Task: estimate the PET-OMat (a learned potential that was trained on PBE), at its own relaxed structure and not DFT's result for gold monoselenide (C2/m).
Answer: E_f -0.1 eV/atom
Measurements on it find a formation enthalpy of -3.9 kJ/mol (β, 298 K).

Task: estimate the DD-RSH-CAM with spin-orbit coupling result for silver iodate (Pca2₁) (using the r2SCAN-rVV10 relaxed structure).
Answer: theoretical band gap 5.1 eV
In the lab, it shows a band gap of 3.4 eV (approximate value).